Calculated properties

## the gas-phase ion-pair formation e⁻ + SeO(OH)2 → Se(OH)2⁺ + O⁻ + e⁻
r2SCAN-D4//ωB97X-D3(BJ) results
remark: not checked against measurements
thermodynamic energy threshold E_thr at 0 K: 11.42 eV

## gas-phase dissociative ionization e⁻ + TiCl4(NMe3) → TiCl4⁺ + NMe3 + 2 e⁻
PBE0-D3(BJ)//ωB97X-D3(BJ) results
remark: not checked against measurements
thermodynamic energy threshold E_thr at 0 K: 11.85 eV

## cubic AlP, Si in an interstitial position
DFT-r2SCAN results
remark: the spin is unsure; a lower state may be missing; the guest may have taken a host atom's site
unpaired electron count at charge +4: 0.0

## a-InGaZnO (In:Ga:Zn = 3:1:1), In atom (bonded to 5 O; 3.47 Å from the defect) at an O vacancy (charge +2; the missing O was bonded to 2 In and 2 Zn; nearest metals Zn at 2.2 Å, In at 2.4 Å, In at 2.5 Å, Zn at 2.7 Å and Ga at 3.4 Å)
HSE06 on r2SCAN geometries results
remark: such values missed their lab check, which had only other elements; a learned potential made the glass
¹¹⁵In quadrupolar coupling constant C_Q: 221 MHz